{"compound": "HfBe", "space_group": "Pm-3m", "method": "PBE", "crystallographic density Dx [g cm⁻³]": 10.23, "E_coh [eV/atom]": 5.15, "DOS(EF) [per eV per atom]": 0.25}
{"compound": "hexagonal Li₃NbO₄", "space_group": "P6₃/mmc, No. 194", "method": "r²SCAN", "ΔEf [eV/atom]": -2.6}